{"compound": "Ti3VCo8", "space_group": "No. 160", "method": "DFT (PBE)", "unit cell dimension a [Å]": 4.679, "cell length c [Å]": 22.93}